{"formula": "anatase TiO2/GeO2 (001) superlattice", "case": "period of 5 + 1 cation planes, relaxed to zero stress", "xc": "PBEsol", "remark": "not checked against measurements", "energy relative to 0.833 anatase TiO2 + 0.167 rutile GeO2 [meV per formula unit]": 55.8}